Relaxed structures from a DFT study of these cases:
- Fe on Ga's site with added H near the interface of Si3N4 on the polar faces of GaN
- Fe on Ga's site near the interface of Si3N4 on the polar faces of GaN

They can include metastable forms and reference structures, such as a clean host or a free molecule. Learned potentials proposed many of the starting structures, and made any amorphous part.

A periodic cell (FeGa74H22N146Si50, charge +1, net moment 1 μB), relaxed in r2SCAN:
293
Lattice="11.4786 0 0 -0.4415 11.4701 0 -0.2932 -0.2245 23.9293" pbc="T T T"
H 7.182 10.294 0.012
N 10.155 1.232 0.43
N 0.03 6.621 0.533
N 9.181 4.401 0.685
N 6.989 1.964 0.8
N 3.838 2.714 0.832
N 0.759 3.567 0.83
N 6.128 4.976 0.761
N 2.162 8.854 0.845
N 10.54 9.632 0.793
N 4.304 11.091 0.772
N 1.679 0.428 0.919
N 3.063 5.763 0.854
N 8.291 7.346 0.911
N 5.266 8.068 0.877
N 7.4 10.398 0.994
Ga 8.732 2.5 1.243
Ga 0.381 1.694 1.339
Ga 1.782 7.008 1.332
Ga 10.123 7.818 1.305
Ga 9.21 10.978 1.271
Ga 6.526 0.274 1.445
Ga 3.395 0.907 1.432
Ga 5.689 3.172 1.403
Ga 10.945 4.87 1.412
Ga 4.753 6.254 1.405
Ga 0.837 10.172 1.401
Ga 2.58 4.077 1.458
Ga 7.84 5.552 1.453
Ga 6.997 8.609 1.547
Ga 3.933 9.336 1.46
N 0.329 1.765 3.318
N 8.79 2.501 3.269
N 10.959 4.831 3.336
N 1.688 7.056 3.321
N 10.092 7.821 3.274
N 9.195 10.949 3.26
N 6.528 0.196 3.401
N 3.5 0.957 3.386
N 5.653 3.26 3.368
N 2.565 3.99 3.406
N 7.869 5.541 3.375
N 4.811 6.313 3.38
N 3.935 9.363 3.382
N 0.813 10.116 3.447
N 7.004 8.61 3.454
Ga 1.696 0.531 3.878
Ga 2.185 8.793 3.932
Ga 10.446 9.621 3.876
Ga 10.078 1.235 3.986
Ga 7.008 1.996 3.959
Ga 3.909 2.739 4.032
Ga 0.794 3.521 4
Ga 9.204 4.262 3.981
Ga 6.099 5.026 4.019
Ga 3.027 5.788 3.978
Ga -0.059 6.595 4.001
Ga 8.339 7.32 4.006
Ga 7.442 10.426 4.001
Ga 5.239 8.074 4.053
Ga 4.346 11.155 4.053
N 1.695 0.498 5.901
N 7.005 1.982 5.933
N 9.212 4.268 5.934
N 3.015 5.801 5.946
N 8.336 7.339 5.947
N 2.163 8.838 5.911
N 10.483 9.629 5.862
Ga 0.816 10.145 5.922
N 10.093 1.208 5.956
N 3.897 2.736 5.984
N 0.803 3.506 5.958
N 6.108 5.03 5.961
N -0.069 6.584 5.95
N 5.22 8.095 5.988
N 7.455 10.41 5.957
N 4.336 11.155 5.999
Ga 6.56 0.205 6.603
Ga 3.447 0.961 6.632
Ga 0.368 1.731 6.632
Ga 8.761 2.484 6.591
Ga 5.672 3.24 6.597
Ga 2.573 4.019 6.606
Ga 10.973 4.787 6.592
Ga 7.879 5.546 6.563
Ga 4.779 6.296 6.602
Ga 1.703 7.072 6.596
Ga 10.094 7.866 6.587
Ga 6.999 8.62 6.577
Ga 3.898 9.372 6.62
Ga 9.215 10.902 6.618
H 0.574 10.167 7.913
N 8.768 2.477 8.543
N 5.665 3.232 8.546
N 10.987 4.806 8.543
N 7.878 5.561 8.499
N 4.78 6.289 8.547
N 1.709 7.1 8.535
N 10.092 7.94 8.524
N 6.98 8.625 8.519
N 6.547 0.187 8.565
N 3.424 0.956 8.588
N 0.39 1.724 8.606
N 2.571 4.018 8.563
N 3.864 9.36 8.556
N 9.245 10.856 8.581
N 0.733 10.141 8.917
Ga 9.203 4.294 9.134
Ga -0.066 6.621 9.145
Ga 8.319 7.353 9.121
Ga 10.094 1.202 9.22
Ga 6.994 1.976 9.198
Ga 3.896 2.753 9.228
Ga 6.123 5.017 9.163
Ga 3.008 5.798 9.207
Ga 5.222 8.081 9.152
Ga 7.441 10.386 9.205
Ga 4.312 11.141 9.195
Ga 0.825 3.525 9.253
Ga 2.148 8.827 9.296
Ga 1.704 0.5 9.387
Fe 10.438 9.61 9.441
N 8.353 7.389 11.034
N 9.199 4.347 11.053
N 6.144 4.995 11.108
N 3.002 5.809 11.148
N -0.06 6.655 11.061
N 5.245 8.056 11.083
N 4.277 11.101 11.127
N 10.064 1.246 11.151
N 6.994 1.966 11.159
N 3.901 2.766 11.179
N 0.824 3.537 11.245
N 2.157 8.838 11.229
N 7.438 10.399 11.166
N 1.732 0.461 11.342
N 10.565 9.789 11.42
Ga 6.483 0.16 11.725
Ga 8.774 2.572 11.706
Ga 10.958 4.882 11.661
Ga 7.874 5.632 11.721
Ga 4.797 6.258 11.714
Ga 7.001 8.592 11.715
Ga 5.675 3.229 11.787
Ga 1.677 7.053 11.843
Ga 10.094 7.912 11.758
Ga 3.944 9.291 11.791
Ga 3.514 0.984 11.9
Ga 0.339 1.733 11.895
Ga 2.603 4.059 11.934
Ga 9.12 11.019 11.933
Ga 0.939 10.119 12.076
H 0.165 1.541 13.424
H 3.835 1.151 13.479
N 6.106 -0.016 13.55
N 8.942 2.952 13.556
N 10.796 5.2 13.59
N 8.083 5.776 13.634
N 5.011 6.102 13.605
N 10 7.815 13.646
N 6.987 8.278 13.598
N 2.952 4.272 13.803
N 1.405 7.125 13.757
N 4.068 8.681 13.763
N 5.584 3.14 13.863
N 9.025 -0.005 13.951
H -0.013 4.532 14.008
N 1.587 9.816 13.985
H 6.554 3.385 14.095
Si 9.15 4.573 14.088
Si 8.402 7.417 14.161
Si 5.501 7.605 14.206
H 4.272 9.613 14.158
Si -0.214 6.832 14.281
Si 4.56 4.646 14.36
H 0.446 2.659 14.462
Si 2.391 8.33 14.502
H 9.324 10.969 14.503
Si 5.578 1.32 14.568
Si 6.956 11.174 14.631
Si 8.826 1.72 14.724
N 0.551 3.4 15.16
N 7.244 1.373 15.28
Si 2.176 3.901 15.275
Si 0.899 10.596 15.271
N 1.519 0.805 15.508
N 10.672 10.638 15.684
N 3.372 2.731 15.849
N 9.204 4.327 15.754
N 4.651 0.444 15.906
N 10.093 1.835 15.916
N 5.697 7.64 15.915
N 8.471 7.854 15.864
N 6.588 10.166 15.933
N -0.385 6.783 16.025
N 4.713 4.826 16.09
Si 10.614 3.458 16.181
N 2.807 8.034 16.185
Si -0.106 0.801 16.285
Si 3.02 1.17 16.284
H 9.039 5.113 16.369
N 1.957 5.25 16.403
Si 7.04 8.581 16.45
Si 9.807 7.58 16.906
Si 4.38 7.92 16.913
N 1.292 10.027 16.909
Si 5.27 10.857 16.924
Si 4.543 3.333 16.983
H 6.422 2.047 17.062
Si 3.453 5.386 17.207
Si 0.505 5.745 17.161
Si -0.363 10.193 17.307
N 4.252 9.569 17.541
N 11.075 4.204 17.621
Si 2.514 9.163 17.613
N 5.698 2.349 17.721
H 6.811 6.039 17.844
N 2.592 1.344 17.931
N 10.306 8.909 17.948
N -0.145 0.313 18.008
N 9.398 6.429 18.095
N 4.07 6.688 18.109
N 6.859 0.111 18.176
N 3.501 3.993 18.201
N 7.09 8.758 18.16
H 2.043 0.604 18.341
H 8.743 2.134 18.649
N 0.608 6.74 18.596
Si 7.928 5.984 18.8
Si 2.672 2.724 18.936
Si 7.376 10.351 18.884
N 9.64 2.199 19.127
Si 10.062 3.879 19.058
Si 5.921 1.265 19.152
N 8.357 4.419 19.341
N 2.112 8.842 19.345
Si 10.36 0.678 19.418
Si 10.568 6.504 19.377
N 8.982 10.663 19.51
Si 6.505 8.117 19.724
Si 10.114 9.289 19.652
Si 4.281 6.269 19.83
Si 1.61 7.26 19.946
N 4.98 -0.074 19.956
N 1.298 3.019 19.966
N 3.808 2.295 20.127
N 10.93 4.97 20.083
N 5.432 4.895 20.173
N 2.569 5.851 20.277
N 7.5 6.854 20.255
N 9.904 7.763 20.325
N 4.897 7.916 20.28
N 6.643 9.746 20.322
N 6.4 2.465 20.372
Si 7.116 4.029 20.437
N 2.143 0.31 20.51
Si 1.13 4.647 20.609
N -0.026 9.881 20.609
Si 1.72 10.056 20.588
Si 3.776 0.734 20.793
Si 4.896 3.361 20.753
Si 4.785 9.727 20.804
N 10.989 0.931 21.135
Si 1.131 1.59 21.051
H -0.385 10.698 21.118
Si 8.696 7.369 21.473
H 0.167 8.227 21.526
N 0.709 7.363 21.569
N 3.14 9.869 21.684
Si 7.266 10.09 21.917
N 8.362 0.285 22.14
N 7.362 4.294 22.177
N 0.781 4.823 22.321
N 8.213 8.744 22.33
N 4.515 3.635 22.412
N 9.546 6.021 22.366
N 5.536 10.141 22.409
H 7.555 0.83 22.468
N 4.076 0.935 22.473
Si 9.8 1.261 22.481
N 1.67 2.285 22.543
N 10.119 3.033 22.517
H 5.496 6.12 22.566
Si -0.163 6.227 22.635
Si 8.967 4.392 22.833
Si 5.785 4.72 22.936
Si 4.056 10.824 22.949
Si 3.428 2.405 23.037
Si 0.379 3.348 23.034
H 10.211 9.401 23.698
H 7.93 7.274 23.829
H 5.02 7.889 23.786
H 1.907 8.648 23.75

A periodic cell (FeGa74H22N146Si50, charge +2, net moment 2 μB), relaxed in r2SCAN:
293
Lattice="11.4786 0 0 -0.4415 11.4701 0 -0.2932 -0.2245 23.9293" pbc="T T T"
H 7.181 10.293 0.015
N 10.155 1.232 0.431
N 0.03 6.621 0.534
N 9.182 4.4 0.686
N 6.99 1.964 0.81
N 3.839 2.714 0.833
N 0.759 3.567 0.832
N 6.129 4.976 0.762
N 2.162 8.854 0.85
N 10.54 9.632 0.8
N 4.306 11.091 0.773
N 1.679 0.428 0.943
N 3.063 5.761 0.863
N 8.291 7.345 0.914
N 5.268 8.067 0.88
N 7.401 10.396 0.997
Ga 8.734 2.5 1.239
Ga 0.377 1.697 1.338
Ga 1.781 7.006 1.328
Ga 10.122 7.815 1.301
Ga 9.209 10.979 1.266
Ga 6.526 0.272 1.444
Ga 3.4 0.907 1.431
Ga 5.688 3.173 1.401
Ga 10.945 4.87 1.41
Ga 4.756 6.253 1.402
Ga 0.837 10.169 1.401
Ga 2.579 4.073 1.457
Ga 7.84 5.549 1.451
Ga 6.998 8.608 1.548
Ga 3.935 9.336 1.457
N 0.325 1.766 3.323
N 8.79 2.498 3.273
N 10.959 4.829 3.338
N 1.688 7.051 3.323
N 10.091 7.818 3.277
N 9.194 10.948 3.263
N 6.529 0.193 3.406
N 3.504 0.955 3.388
N 5.653 3.258 3.37
N 2.566 3.986 3.408
N 7.869 5.538 3.378
N 4.812 6.311 3.382
N 3.937 9.361 3.383
N 7.006 8.608 3.46
N 0.814 10.112 3.467
Ga 1.698 0.534 3.865
Ga 2.192 8.785 3.927
Ga 10.442 9.618 3.866
Ga 10.078 1.233 3.984
Ga 7.008 1.994 3.954
Ga 3.91 2.737 4.03
Ga 0.793 3.52 3.997
Ga 9.204 4.258 3.976
Ga 6.099 5.022 4.015
Ga 3.029 5.783 3.971
Ga -0.059 6.592 3.995
Ga 8.338 7.315 4.001
Ga 5.239 8.07 4.049
Ga 7.443 10.425 3.998
Ga 4.347 11.153 4.05
N 1.695 0.496 5.902
N 7.005 1.978 5.934
N 9.211 4.261 5.936
N 3.015 5.795 5.944
N 2.164 8.832 5.912
N 10.485 9.627 5.866
Ga 0.823 10.143 5.885
N 10.093 1.2 5.967
N 3.897 2.731 5.987
N 0.802 3.502 5.96
N 6.109 5.025 5.963
N -0.07 6.581 5.955
N 8.336 7.335 5.953
N 5.219 8.091 5.989
N 7.459 10.406 5.967
N 4.337 11.151 6.002
Ga 6.559 0.203 6.599
Ga 3.446 0.956 6.626
Ga 0.372 1.727 6.626
Ga 8.759 2.478 6.587
Ga 5.671 3.235 6.593
Ga 2.573 4.014 6.601
Ga 10.971 4.781 6.585
Ga 7.878 5.538 6.555
Ga 4.778 6.291 6.595
Ga 1.707 7.068 6.586
Ga 10.094 7.865 6.559
Ga 6.994 8.616 6.57
Ga 3.897 9.369 6.613
Ga 9.22 10.893 6.605
H 0.496 10.176 7.929
N 8.77 2.461 8.545
N 5.664 3.224 8.546
N 10.983 4.806 8.54
N 7.883 5.557 8.495
N 4.779 6.282 8.544
N 1.709 7.094 8.53
N 10.105 7.981 8.524
N 6.974 8.619 8.517
N 6.551 0.18 8.567
N 3.413 0.94 8.588
N 0.389 1.717 8.606
N 2.569 4.011 8.562
N 3.853 9.357 8.554
N 9.266 10.818 8.613
N 0.679 10.111 8.93
Ga 9.203 4.286 9.135
Ga -0.045 6.601 9.148
Ga 8.292 7.343 9.122
Ga 5.211 8.072 9.15
Ga 10.104 1.208 9.232
Ga 6.991 1.971 9.201
Ga 3.893 2.745 9.228
Ga 6.119 5.009 9.163
Ga 3.012 5.787 9.206
Ga 7.42 10.372 9.216
Ga 4.308 11.134 9.198
Ga 0.829 3.522 9.255
Ga 2.15 8.81 9.296
Ga 1.697 0.501 9.393
Fe 10.417 9.57 9.454
N 8.346 7.385 11.026
N 9.198 4.347 11.051
N 6.141 4.99 11.108
N 3 5.806 11.145
N -0.059 6.648 11.056
N 5.24 8.052 11.079
N 4.27 11.097 11.128
N 10.062 1.245 11.156
N 6.992 1.964 11.16
N 3.897 2.761 11.177
N 0.822 3.532 11.247
N 2.152 8.836 11.224
N 7.427 10.397 11.172
N 1.722 0.456 11.336
N 10.557 9.793 11.348
Ga 6.47 0.164 11.732
Ga 8.765 2.577 11.711
Ga 10.957 4.873 11.667
Ga 7.867 5.625 11.725
Ga 4.795 6.254 11.717
Ga 10.084 7.881 11.743
Ga 6.99 8.588 11.717
Ga 5.669 3.224 11.793
Ga 1.68 7.047 11.847
Ga 3.945 9.289 11.794
Ga 3.507 0.982 11.907
Ga 0.338 1.734 11.905
Ga 2.604 4.056 11.94
Ga 9.086 11.042 11.948
Ga 0.965 10.127 12.082
H 0.161 1.524 13.429
H 3.774 1.131 13.477
N 6.108 -0.001 13.557
N 8.946 2.96 13.555
N 10.798 5.211 13.589
N 8.093 5.789 13.631
N 5.017 6.104 13.604
N 10.004 7.836 13.624
N 6.985 8.284 13.594
N 2.955 4.278 13.802
N 1.406 7.131 13.752
N 4.068 8.686 13.759
N 9.034 -0.008 13.944
N 5.586 3.138 13.867
H -0.011 4.546 14.016
N 1.579 9.818 13.977
H 6.557 3.388 14.094
Si 9.154 4.581 14.093
Si 8.402 7.431 14.159
Si 5.501 7.608 14.21
H 4.273 9.617 14.158
Si -0.211 6.843 14.28
Si 4.561 4.65 14.366
H 0.448 2.664 14.463
Si 2.393 8.333 14.503
H 9.334 10.972 14.506
Si 5.6 1.331 14.591
Si 6.962 11.175 14.634
Si 8.837 1.73 14.727
N 0.552 3.412 15.152
N 7.261 1.375 15.286
Si 2.178 3.907 15.276
Si 0.899 10.603 15.269
N 1.523 0.81 15.505
N 10.672 10.645 15.68
N 3.375 2.738 15.847
N 9.206 4.331 15.755
N 4.66 0.455 15.907
N 10.103 1.841 15.911
N 5.7 7.645 15.914
N 8.476 7.865 15.857
N 6.592 10.17 15.932
N -0.386 6.793 16.018
N 4.715 4.832 16.091
Si 10.619 3.464 16.183
N 2.81 8.04 16.18
Si -0.1 0.806 16.29
Si 3.024 1.177 16.284
H 9.037 5.112 16.376
N 1.958 5.258 16.399
Si 7.043 8.586 16.452
Si 9.808 7.586 16.908
Si 4.382 7.924 16.914
N 1.291 10.026 16.901
Si 5.275 10.862 16.93
Si 4.545 3.34 16.988
H 6.435 2.064 17.075
Si 3.452 5.392 17.209
Si 0.506 5.752 17.16
Si -0.363 10.196 17.305
N 4.252 9.575 17.537
N 11.08 4.21 17.62
Si 2.515 9.168 17.614
N 5.7 2.357 17.725
H 6.812 6.041 17.843
N 2.594 1.349 17.929
N 10.305 8.914 17.946
N -0.141 0.316 18.006
N 9.399 6.431 18.091
N 4.07 6.694 18.108
N 6.86 0.115 18.177
N 3.499 3.998 18.2
N 7.092 8.761 18.159
H 2.049 0.608 18.342
N 0.608 6.748 18.591
H 8.739 2.14 18.665
Si 7.929 5.987 18.8
Si 2.674 2.727 18.938
Si 7.378 10.356 18.886
N 9.646 2.203 19.122
Si 10.065 3.883 19.059
Si 5.92 1.268 19.156
N 8.36 4.422 19.342
N 2.112 8.847 19.342
Si 10.363 0.681 19.418
Si 10.569 6.508 19.375
N 8.984 10.668 19.508
Si 6.507 8.119 19.725
Si 10.115 9.293 19.653
Si 4.282 6.272 19.832
Si 1.611 7.264 19.945
N 4.983 -0.073 19.956
N 1.301 3.022 19.968
N 3.814 2.295 20.123
N 10.934 4.976 20.082
N 5.433 4.898 20.173
N 2.569 5.855 20.274
N 7.502 6.856 20.255
N 9.904 7.766 20.323
N 4.899 7.919 20.279
N 6.646 9.748 20.323
N 6.404 2.467 20.375
Si 7.118 4.032 20.437
N 2.145 0.314 20.508
Si 1.134 4.651 20.61
N -0.024 9.883 20.609
Si 1.721 10.059 20.588
Si 3.778 0.735 20.793
Si 4.899 3.363 20.754
Si 4.787 9.727 20.805
N 10.991 0.933 21.134
Si 1.133 1.592 21.051
H -0.384 10.699 21.12
Si 8.697 7.371 21.473
H 0.167 8.229 21.525
N 0.709 7.365 21.567
N 3.141 9.87 21.683
Si 7.269 10.091 21.918
N 8.363 0.286 22.139
N 7.363 4.297 22.179
N 0.783 4.824 22.322
N 8.215 8.745 22.334
N 4.515 3.636 22.413
N 9.547 6.022 22.366
N 5.538 10.141 22.411
H 7.554 0.834 22.455
N 4.077 0.936 22.474
Si 9.8 1.262 22.476
N 1.67 2.284 22.547
N 10.12 3.034 22.518
H 5.496 6.124 22.57
Si -0.163 6.228 22.632
Si 8.968 4.394 22.832
Si 5.786 4.722 22.935
Si 4.057 10.825 22.947
Si 3.429 2.406 23.036
Si 0.38 3.349 23.034
H 10.213 9.401 23.704
H 7.929 7.273 23.832
H 5.024 7.889 23.788
H 1.905 8.649 23.754

A periodic cell (FeGa74H22N146Si50, charge +2, net moment 4 μB), relaxed in r2SCAN:
293
Lattice="11.4786 0 0 -0.4415 11.4701 0 -0.2932 -0.2245 23.9293" pbc="T T T"
H 7.18 10.29 0.015
N 10.153 1.234 0.428
N 0.03 6.623 0.533
N 9.18 4.402 0.686
N 6.986 1.966 0.796
N 3.836 2.715 0.833
N 0.758 3.569 0.83
N 6.126 4.978 0.764
N 10.539 9.633 0.801
N 4.301 11.094 0.771
N 1.677 0.427 0.923
N 3.061 5.764 0.852
N 8.29 7.346 0.913
N 5.265 8.069 0.88
N 2.159 8.857 0.854
N 7.398 10.398 0.996
Ga 8.729 2.502 1.245
Ga 0.379 1.695 1.341
Ga 1.782 7.008 1.336
Ga 10.121 7.819 1.309
Ga 9.208 10.978 1.273
Ga 6.525 0.277 1.446
Ga 3.392 0.908 1.437
Ga 5.688 3.172 1.408
Ga 10.944 4.87 1.416
Ga 4.75 6.256 1.41
Ga 0.834 10.173 1.413
Ga 2.579 4.079 1.462
Ga 7.838 5.553 1.458
Ga 3.933 9.337 1.462
Ga 6.995 8.609 1.551
N 0.326 1.768 3.318
N 8.787 2.504 3.268
N 10.958 4.832 3.339
N 1.687 7.053 3.324
N 10.09 7.818 3.277
N 9.19 10.952 3.261
N 6.524 0.198 3.401
N 3.498 0.958 3.388
N 5.652 3.261 3.37
N 2.564 3.99 3.408
N 7.867 5.541 3.379
N 4.809 6.313 3.384
N 3.935 9.363 3.384
N 7.004 8.609 3.458
N 0.808 10.116 3.468
Ga 1.694 0.537 3.88
Ga 2.189 8.788 3.934
Ga 10.432 9.618 3.88
Ga 10.076 1.239 3.983
Ga 7.007 1.997 3.96
Ga 3.908 2.74 4.034
Ga 0.792 3.522 4.002
Ga 9.203 4.263 3.982
Ga 6.097 5.026 4.021
Ga 3.026 5.787 3.983
Ga -0.06 6.595 4.006
Ga 8.338 7.319 4.011
Ga 7.437 10.427 3.999
Ga 5.239 8.073 4.055
Ga 4.343 11.156 4.053
N 1.691 0.495 5.903
N 7.003 1.982 5.935
N 9.211 4.27 5.936
N 2.16 8.835 5.914
N 10.469 9.626 5.87
Ga 0.805 10.139 5.883
N 10.092 1.216 5.952
N 3.896 2.734 5.987
N 0.804 3.504 5.961
N 6.107 5.028 5.965
N 3.015 5.799 5.952
N -0.068 6.582 5.957
N 8.337 7.338 5.954
N 5.22 8.092 5.992
N 7.446 10.41 5.955
N 4.331 11.153 6.001
Ga 6.554 0.206 6.6
Ga 3.444 0.958 6.629
Ga 0.368 1.728 6.629
Ga 8.758 2.488 6.588
Ga 5.67 3.24 6.596
Ga 2.572 4.017 6.606
Ga 10.973 4.784 6.593
Ga 7.878 5.546 6.564
Ga 4.779 6.295 6.603
Ga 1.704 7.071 6.598
Ga 10.095 7.861 6.598
Ga 7 8.619 6.575
Ga 3.898 9.37 6.617
Ga 9.202 10.915 6.606
H 0.744 10.223 7.874
N 8.761 2.49 8.543
N 10.99 4.79 8.548
N 7.874 5.559 8.503
N 1.716 7.09 8.543
N 10.105 7.898 8.543
N 6.993 8.623 8.521
N 6.536 0.189 8.565
N 3.433 0.963 8.591
N 0.392 1.719 8.609
N 5.665 3.233 8.551
N 2.573 4.013 8.571
N 4.782 6.285 8.555
N 3.884 9.351 8.557
N 9.209 10.907 8.565
N 0.819 10.157 8.883
Ga 9.201 4.297 9.13
Ga -0.058 6.6 9.147
Ga 8.326 7.344 9.122
Ga 5.236 8.077 9.146
Ga 10.085 1.223 9.211
Ga 6.994 1.973 9.189
Ga 3.902 2.749 9.22
Ga 0.825 3.516 9.246
Ga 6.126 5.014 9.159
Ga 3.011 5.79 9.206
Ga 7.432 10.393 9.191
Ga 4.31 11.137 9.188
Ga 2.172 8.817 9.287
Ga 1.72 0.509 9.386
Fe 10.456 9.652 9.394
N 8.348 7.376 11.039
N 9.196 4.339 11.055
N 6.141 4.985 11.116
N -0.059 6.637 11.068
N 5.244 8.044 11.085
N 4.273 11.089 11.126
N 10.063 1.24 11.15
N 6.993 1.956 11.16
N 3.902 2.749 11.188
N 3.003 5.79 11.167
N 2.155 8.82 11.228
N 7.435 10.391 11.159
N 1.725 0.448 11.35
N 0.825 3.525 11.255
N 10.544 9.754 11.4
Ga 6.482 0.148 11.711
Ga 8.772 2.565 11.702
Ga 10.952 4.869 11.659
Ga 7.873 5.622 11.719
Ga 4.801 6.25 11.707
Ga 7.001 8.585 11.708
Ga 5.68 3.218 11.771
Ga 1.672 7.04 11.839
Ga 10.088 7.889 11.755
Ga 3.942 9.28 11.782
Ga 3.511 0.961 11.9
Ga 0.333 1.721 11.897
Ga 2.606 4.033 11.901
Ga 9.116 11.009 11.916
Ga 0.931 10.099 12.054
H 0.157 1.556 13.431
N 6.12 -0.031 13.543
H 3.837 1.143 13.479
N 8.929 2.947 13.556
N 10.777 5.194 13.591
N 8.063 5.771 13.64
N 4.992 6.098 13.614
N 9.995 7.804 13.646
N 6.98 8.275 13.598
N 2.988 4.23 13.845
N 1.413 7.084 13.766
N 4.059 8.671 13.763
N 9.037 -0.017 13.943
N 5.596 3.129 13.887
H -0.037 4.522 14.004
N 1.563 9.784 13.978
H 6.577 3.363 14.09
Si 9.133 4.567 14.091
Si 8.395 7.412 14.163
Si 5.495 7.613 14.209
H 4.26 9.605 14.154
Si -0.226 6.82 14.283
Si 4.621 4.639 14.388
H 0.45 2.677 14.462
Si 2.386 8.314 14.505
H 9.339 10.959 14.493
Si 5.618 1.303 14.555
Si 6.972 11.152 14.622
Si 8.836 1.706 14.714
N 0.538 3.419 15.164
N 7.259 1.353 15.278
Si 2.132 3.951 15.323
Si 0.893 10.584 15.262
N 1.527 0.799 15.489
N 10.671 10.642 15.682
N 9.186 4.326 15.76
N 4.656 0.479 15.89
N 10.098 1.837 15.909
N 3.32 2.783 15.883
N 5.693 7.638 15.916
N 8.466 7.853 15.865
N 6.585 10.162 15.931
N -0.391 6.785 16.027
N 4.738 4.83 16.108
Si 10.595 3.464 16.19
N 2.806 8.031 16.189
Si -0.106 0.802 16.28
Si 3.025 1.164 16.254
H 9.021 5.118 16.369
N 1.957 5.283 16.422
Si 7.038 8.578 16.455
Si 9.801 7.584 16.911
Si 4.381 7.934 16.915
N 1.29 10.028 16.901
Si 5.278 10.869 16.924
Si 4.577 3.354 17.006
H 6.439 2.051 17.065
Si 3.46 5.409 17.22
Si 0.487 5.762 17.176
Si -0.364 10.196 17.307
N 4.244 9.588 17.524
N 11.075 4.211 17.622
Si 2.509 9.168 17.615
N 5.708 2.348 17.718
H 6.813 6.04 17.844
N 2.598 1.358 17.905
N 10.302 8.915 17.946
N -0.131 0.321 18.004
N 9.398 6.433 18.1
N 4.082 6.701 18.115
N 6.858 0.117 18.173
N 3.5 3.991 18.187
N 7.084 8.761 18.162
H 1.955 0.656 18.252
N 0.601 6.752 18.602
H 8.736 2.139 18.666
Si 7.927 5.987 18.804
Si 2.672 2.719 18.942
Si 7.376 10.355 18.885
N 9.646 2.203 19.116
Si 10.061 3.884 19.063
Si 5.92 1.263 19.165
N 8.358 4.421 19.342
N 2.113 8.847 19.34
Si 10.363 0.685 19.419
Si 10.564 6.511 19.389
N 8.983 10.672 19.5
Si 6.507 8.122 19.732
Si 10.111 9.295 19.652
Si 4.285 6.28 19.844
N 4.983 -0.074 19.953
N 1.305 3.023 19.963
Si 1.608 7.267 19.95
N 3.829 2.291 20.103
N 10.933 4.974 20.083
N 5.427 4.894 20.159
N 2.57 5.854 20.265
N 7.499 6.855 20.258
N 9.898 7.772 20.329
N 4.898 7.924 20.285
N 6.646 9.752 20.323
N 6.407 2.468 20.371
Si 7.122 4.031 20.443
N 2.144 0.321 20.488
Si 1.13 4.65 20.613
N -0.024 9.887 20.602
Si 1.72 10.065 20.581
Si 3.777 0.732 20.791
Si 4.901 3.361 20.758
Si 4.785 9.732 20.809
N 10.989 0.935 21.131
Si 1.129 1.591 21.052
H -0.385 10.7 21.118
Si 8.694 7.372 21.481
H 0.171 8.231 21.526
N 0.708 7.364 21.564
N 3.137 9.882 21.676
Si 7.265 10.097 21.922
N 8.361 0.29 22.137
N 7.359 4.299 22.178
N 0.782 4.825 22.321
N 8.208 8.748 22.331
N 4.512 3.637 22.409
N 9.546 6.023 22.364
N 5.532 10.148 22.407
H 7.557 0.832 22.479
N 4.073 0.941 22.467
Si 9.798 1.264 22.487
N 1.669 2.288 22.54
N 10.118 3.036 22.514
H 5.49 6.118 22.562
Si -0.163 6.23 22.641
Si 8.966 4.395 22.837
Si 5.783 4.721 22.945
Si 3.426 2.408 23.041
Si 0.377 3.35 23.037
Si 4.053 10.832 22.952
H 10.218 9.405 23.706
H 7.926 7.272 23.832
H 5.019 7.888 23.789
H 1.899 8.654 23.759
